| compound | symmetry | system | theory | lowest optical phonon at the zone centre (negative if imaginary) [cm⁻¹] |
|---|---|---|---|---|
| In4N2PSb | P3m1, no. 156 | ε_biax = -2% in the (0001) plane | DFT (PBEsol) | 17.13 |
| LuZrTi2P2 | I4mm | - | PET-OMat-S (machine-learned potential) | 121.2 |